When the Li-Pd-Zn compound LiPd₄Zn₈ (I4/mmm, #139) is calculated with r2SCAN (remark: the crystal is unstable), the energy released on reaction with solid magnesium is 0.72 eV per Mg atom.
When V (Im-3m) is calculated with r2SCAN, the energy released on reaction with solid magnesium is 0.00 eV per Mg atom and the weight gain in the first step of magnesium uptake is 0.0 %.
We ran r2SCAN on Zr6CuO (P-1) (remark: the crystal is unstable) and found that its energy released on reaction with solid magnesium is 0.40 eV per Mg atom.
We ran r²SCAN+rVV10 on CoBe3 (Fm-3m) and found that its energy released on reaction with solid magnesium is 0.00 eV per Mg atom and its weight gain in the first step of magnesium uptake is 0.0 %.
When CdGaON (Pca2₁, #29) is calculated with r²SCAN+rVV10 (remark: the crystal is unstable), the energy released on reaction with solid magnesium is 4.42 eV per Mg atom.
We ran r2SCAN on Dy3Pd2Hg3 (P-62m) and found that its energy released on reaction with solid magnesium is 0.45 eV per Mg atom and its weight gain in the first step of magnesium uptake is 1.9 %.
When ScTa2C3 (Immm) is calculated with r2SCAN, the energy released on reaction with solid magnesium is 0.00 eV per Mg atom and the weight gain in the first step of magnesium uptake is 0.0 %.
We ran r2SCAN on the Fe-Co-Al compound FeCo₃Al₂ (P3̄m1, #164) and found that its energy released on reaction with solid magnesium is 0.00 eV per Mg atom and its weight gain in the first step of magnesium uptake is 0.0 %.